DFT results

We ran DFT-r2SCAN on Fe2RhCu in I4/mmm and found that its magnetization M is 1.72 μ_B/atom.
When monoclinic gadolinium(III) oxide is calculated with DFT-r2SCAN, the magnetization M is 0.00 μ_B/atom.
We ran r2SCAN+U on ZnV2O4 in P1 and found that its magnetization M is 0.19 μ_B/atom.
When EuO2 in No. 12 is calculated with DFT-r2SCAN, the magnetization M is 0.00 μ_B/atom.
When Ta8VC4S8 in No. 166 is calculated with DFT-r2SCAN, the magnetization M is 0.00 μ_B/atom.
We ran DFT-r2SCAN on PdSc2NpO8 in No. 65 and found that its magnetization M is 0.00 μ_B/atom.
When FrBa2Ni2F9 in No. 160 is calculated with r2SCAN+U, the magnetization M is 0.00 μ_B/atom.
We ran DFT-r2SCAN on Na3Sr2RuO6 in C2/m and found that its magnetization M is 0.00 μ_B/atom.